Calculated properties

compound & space group & method & result \\
\hline
MnCr3(PO4)6 & P1 & r2SCAN+U & elastic constant (C24) 6.6 GPa; elastic constant (C25) -4.9 GPa; elastic constant (C26) -2.2 GPa; elastic constant (C34) 3.7 GPa; elastic constant (C35) -3.6 GPa; elastic constant (C36) 2.8 GPa \\
NaCuF4 & Cmc21 & DFT (r2SCAN) & formation energy -2.2 eV per atom \\
SrNi3Pd4O12 & Im-3 & r2SCAN+U & unscreened plasma energy of free electrons 1.49 eV; sunlight absorbed by an opaque piece 62 %; daylight through a 10 nm film 39 %; mean interband ε2 from 800 to 2500 nm 7.9 \\
BaNi2In & P63/mmc & DFT (r2SCAN) & mean Bader basin volume (Ba) 30.1 Å³; mean Bader basin volume (Ni) 18.9 Å³; mean Bader basin volume (In) 25.4 Å³ \\
Rb2MoO2F4 & Cmc21 & DFT (r2SCAN) & energy above hull 0.0 meV/atom; cohesive energy 4.61 eV/atom; density 4.15 g/cm³ \\
FePd5Cu2 & Fmm2 & DFT (r2SCAN) & plasma frequency 4.41 eV; rms Fermi velocity 4.39 ×10⁵ m/s; resistivity times mean free path 13.7 ×10⁻¹⁶ Ω m²; lowest plasma frequency 3.94 eV; highest plasma frequency 4.80 eV; resistivity times mean free path along best axis 11.6 ×10⁻¹⁶ Ω m² \\
HfFe4Al8 & I4/mmm & DFT (r2SCAN) & mean Bader basin volume (Hf) 15.4 Å³; mean Bader basin volume (Fe) 21.5 Å³; mean Bader basin volume (Al) 10.0 Å³ \\
Fr3AuS2 & R-3c & r2SCAN + spin-orbit coupling & valence spin splitting 0.00 meV; valence spin splitting coefficient α 0.00 eV Å; conduction spin splitting 0.00 meV; conduction spin splitting coefficient α 0.00 eV Å \\
Ca4AgN & Cmcm & r2SCAN+rVV10 & field gradient Vzz (Ag) 3.07 ×10²¹ V/m²; field gradient's asymmetry (Ag) 0.28; field gradient Vzz (N) -0.25 ×10²¹ V/m²; field gradient's asymmetry (N) 0.17; quadrupole coupling size (N) 0.121 MHz; highest NQR line (N) 0.096 MHz \\
C7H9ClO3 & P21 & r2SCAN+rVV10 & hole mass (along b) 14 m_e \\
CsH4I3 & C2/m & r2SCAN+rVV10 shifted to the HSE06 gap & theoretical onset above band gap 0.18 eV; onset of direct absorption at 10 per μm 2.59 eV; direct absorption at 589 nm 0.00 per μm; efficiency of an ideal solar cell 0.5 μm thick by direct absorption 10.0 % \\
KAuTe3 & C2/c & r2SCAN+rVV10 & electron mass (along [101]) 0.25 m_e; electron mass (along b) 0.69 m_e; electron mass (at 8° from [10−1]) 1.7 m_e \\
Al3CrO6 & R3 & r2SCAN+U & volume 9 Å³ per atom \\
SrGeOS2 & P212121 & DFT (r2SCAN) & mean Bader basin volume (Sr) 19.9 Å³; mean Bader basin volume (Ge) 11.0 Å³; mean Bader basin volume (O) 14.8 Å³; mean Bader basin volume (S) 35.2 Å³ \\
cuspidine-type Nd4Ga2O9 & - & DFT (r2SCAN) & elastic constant (C11) 190 GPa; elastic constant (C12) 85.6 GPa; elastic constant (C13) 90.2 GPa; elastic constant (C22) 218 GPa; elastic constant (C23) 94.0 GPa; elastic constant (C33) 177 GPa \\
Sr2PdIn2Sn4 & I4/mmm & DFT (r2SCAN) & quadrupole coupling size (In) 105 MHz; highest NQR line (In) 17.5 MHz; field gradient Vzz (Sn) -5.21 ×10²¹ V/m²; field gradient's asymmetry (Sn) 0.06 \\